## HfZrO4 (space group Pc), Y on Zr's site next to interstitial H, polar orthorhombic phase, Hf and Zr in alternate (001) planes, charge 0, C1 symmetry
RPBE at r²SCAN's lattice results
H–O bond length at the defect: 0.979 Å
d(H···O) from the defect H to the closest acceptor it faces: 2.035 Å

## α-Al$_2$O$_3$, calcium-hydrogen pair (Ca$_{Al}$–H$_{i}$), charge state +1, C1 symmetry
PBEsol at r²SCAN's lattice results
H–O bond length at the defect: 1.022 Å
d(H···O) from the defect H to the closest acceptor it faces: 1.667 Å

## monoclinic ZrO2 (space group P21/c), vacancy of Zr next to interstitial H, charge -3, C1 symmetry
r²SCAN results
remark: the structure may be metastable in r2SCAN
H–O bond length at the defect: 0.984 Å
d(H···O) from the defect H to the closest acceptor it faces: 1.834 Å
total spin moment m$_{spin}$: 0 Bohr magnetons

## quartz (SiO$_2$) (space group #154), germanium-hydrogen pair (Ge$_{Si}$–H$_{i}$), charge state -1, C1 symmetry
PBEsol at r²SCAN's lattice results
remark: the structure may be metastable in r2SCAN
H–O bond length at the defect: 1.007 Å
d(H···O) from the defect H to the closest acceptor it faces: 1.571 Å